| Formula | System | Functional | Remark | Result |
|---|---|---|---|---|
| reaction Ru(EtCp)* → Ru(cyclo[C(CHCH3)CHCHCHCH])* + H* on Ru(0001) | - | r2SCAN+rVV10//rev-vdW-DF2 | the same calculation in rev-vdW-DF2 missed its lab check | E_TS − E_IS, with the adsorbed reactant as initial state 0.71 eV |
| an antiparallel bilayer of PtSe2 with its upper layer shifted 5/12 of the cell's long diagonal from AbC CbA stacking | sites lettered from the bottom, anions in capitals, AbC AcB is at 1/3 | r2SCAN+rVV10 | not checked against measurements | total energy relative to the AbC AcB stacking 14.57 meV per unit cell; d_int (distance between the layers' facing atomic planes) 3.062 Å; potential step ΔV (upper minus lower vacuum) 51.2 mV |
| decomposition of surface-bound CCHC(C)O to surface-bound CCC(C)O and hydrogen adatom on Mo(321) | - | RPBE//rev-vdW-DF2 | - | E_TS − E_IS, with the adsorbed reactant as initial state 0.96 eV |
| slab model of the orthorhombic Pca21 Hf₀.₅Zr₀.₅O₂ (011) surface (free-standing, 6 cation layers) | [001] polar axis, Hf and Zr on alternating atomic planes, coverage per 37 Å² of 1 OH⁻ (positive face) and 1 H⁺ (negative face) | r2SCAN+rVV10 | not checked against measurements | γ_surf (mean of both faces, relative to the crystal and free H2O at 0 K) 1.4 J m-2; relative energy (references: bulk monoclinic P21/c and free H₂O, 0 K) 591.4 meV per cation; energy of the parent bulk crystal relative to the bulk monoclinic (P21/c) phase 38.7 meV per cation; H₂O adsorption energy per pair of charges placed on the faces, relative to the clean slab (negative if exothermic) -3.248 eV |
| amorphous SiO2 | reaction Si-O + H2 → Si-H + H-O of one molecule with one Si-O bond, at one 1.63 Å bond picked as typical, with the attacked Si bonded to 4 O, and the leaving O to 2 Si at an angle of 128° to the bond, in the product | r2SCAN+rVV10 | a learned potential made the glass | attacked-Si Bader charge 3.12 e; leaving O Bader charge -1.47 e; q_Bader(attacking H of the molecule) -0.66 e; Bader charge of the transferred hydrogen 0.65 e |
| reaction Mo((CH3)3CN)2(N(CH3)2)2* + H* → Mo((CH3)3CN)2(N(CH3)2)* + HN(CH3)2* on Mo/N-terminated β-Mo2N(001) | - | RPBE//rev-vdW-DF2 | the program warned about an electronic state; the saddle is only one stage's, and another may be higher; DFT didn't follow the whole path | energy barrier measured from the isolated adsorbed reactants 1.62 eV |
| Na on B's site in free-standing monolayer h-BN | - | hybrid DFT (HSE06) | a lower bound, as the guest's own compounds aren't counted; not checked against measurements | E_f (q = 0, B-rich, μ_Na = μ(bcc Na)) 7.61 eV; E_f (q = 0, N-rich, μ_Na = μ(bcc Na)) 4.94 eV |
| the gas-phase dissociation HfF(NMe2) → HfF + NMe2 | - | r2SCAN-D4//ωB97X-D3(BJ) | not checked against measurements | bond dissociation energy at 0 K 3.68 eV |
| carbon-bridged OSG (SiCOH) with bridging CH₂:O = 1:3 (model Si₃₂C₁₆O₄₈H₃₂) | one Ar atom, most favorable site in one cell, center to nearest glass atom 2.75 Å before insertion, shortest contact after insertion 2.85 Å for Ar–H | rev-vdW-DF2 on r2SCAN+rVV10 geometries | not checked against measurements; the glass is a bond-switching model | incorporation energy relative to the isolated gas species (negative if bound) -0.22 eV |
| cyclo[CH₂CH₂CH₂CH₂CH₂]/δ-Ni₂Si(100), Ni-terminated (axes b < a < c) | - | detailed balance with unit sticking on r2SCAN+rVV10//rev-vdW-DF2 | the same calculation in rev-vdW-DF2 missed its lab check on binding energies | log10(k_des/s⁻¹) at 200 °C 7.8; log10(k_des/s⁻¹) at 300 °C 9.2; log10(k_des/s⁻¹) at 400 °C 10.1 |
| NH₂/NH₃-terminated AlN(0001), with NH₂ on 3/4 and NH₃ on 1/4 of the topmost Al atoms | reaction N-H* + HfCp(NMe2)3 → N-Hf(C5H5)(NMe2)2* + HNMe2 (HfCp(NMe2)3 = (cyclopentadienyl)tris(dimethylamido)hafnium), supercell area 1.00 nm², p_gas = 10 Pa | transition-state theory on rev-vdW-DF2//r2SCAN+rVV10 | this method missed its lab check on sticking probabilities; an upper limit; the polar slab has an unscreened field; the product isn't quite the equation's | activation energy of the reaction from the adsorbed state, from the local Arrhenius slope at 250 °C 2.08 eV; log10[k(250 °C)/s⁻¹] for the adsorbed precursor state reacting -9.1; base-10 logarithm of the reactive sticking coefficient, 250 °C -22.9 |
| aqueous conversion of [CuBr(H2O)4]⁺ (square pyramidal, doublet) to [CuBr(H2O)3]⁺ (square planar, doublet) | stoichiometry completed with H₂O(l) | LC-ωPBE-D3(BJ)/SMD//B3LYP-D4 with no outer waters | not checked against measurements | standard Gibbs energy change at 25 °C 11.6 kJ/mol |
| isolated system of one neutral chromium atom and one neutral thallium atom | Φ = V/V_C, with V_C the bare-nucleus Coulomb repulsion, lowest electronic state found | scalar-relativistic r2SCAN | not checked against measurements | ratio of the interatomic potential to the unscreened nuclear Coulomb repulsion at 0.3 Å 0.115; ratio of the interatomic potential to the unscreened nuclear Coulomb repulsion at 0.35 Å 0.0892; ratio of the interatomic potential to the unscreened nuclear Coulomb repulsion at 0.4 Å 0.0695; ratio of the interatomic potential to the unscreened nuclear Coulomb repulsion at 0.45 Å 0.0552; ratio of the interatomic potential to the unscreened nuclear Coulomb repulsion at 0.5 Å 0.0445; ratio of the interatomic potential to the unscreened nuclear Coulomb repulsion at 0.6 Å 0.0293 |
| Ni single atom on freestanding graphene with a V_6 hole (one C6 ring removed) edged by 6 substitutional O atoms | - | RPBE on r2SCAN+rVV10 geometries | not checked against measurements; the saddle is unconfirmed; assumes that the spin changes freely | penetration barrier through the sheet from the landing site 1.26 eV; out-of-plane migration barrier through the layer, starting at the deepest site 0.93 eV |
| Si-rich a-SiN:H with 13 at.% H (Si₅₂N₅₆H₁₆ model) | reaction Si-H + HF → Si-F + H2 of one molecule with one Si-H bond, H bound to 1 Si is displaced from Si with 1 H and 3 N ligands, at a single representative 1.47 Å bond | r2SCAN+rVV10 | barely checked against measurements; the glass is a bond-switching model; probably about 0.2 eV too low, to judge by coupled cluster on molecules | TS energy (relative to the isolated molecule and bare glass) 1.05 eV; transition-state energy above the molecule's lowest state beside the bond 0.90 eV |
| bare β-Si3N4(0001) | C atom (in C9H24HfN3; bonded to 3 H, C and Hf) of the adsorbed product of the step Hf(NEtMe)4 → Hf(NEtMe)3* + NEtMe*, coverage 0.67 per nm² | PBEsol ΔSCF on r2SCAN+rVV10 geometries | its lab check passed, but had no case like this; the surface is metastable, as it has a lower form; the product may have lower forms | BE(C 1s) relative to E_vac of the surface prior to adsorption (single-line experimental calibration) 291.54 eV |